monoclinic ZrO2 in P21/c, N on O's site next to Si on Zr's site, charge +2, spin 1/2, on the O site with 3 Zr at a mean 2.09 Å, about C1 symmetry, nucleus: Zr with 6 O at 2.05 to 2.28 Å and 1 N at 2.24 Å, 2.24 Å from the atom with the most spin | PBEsol on HSE06 geometries (remark: the isotropic part is numerically unsure by about 3 MHz; the isotropic part lacks core polarization) | a_iso(⁹¹Zr): 5.73 MHz